tetragonal ScPt6Zn(112) slab [P4/mmm] / RPBE / adsorption energy of atomic hydrogen at the GGA-RPBE level -0.57 eV / RPBE Ead(OH) -0.33 eV / relative adsorption energy Ead(H) − Ead(OH) at the RPBE level -0.24 eV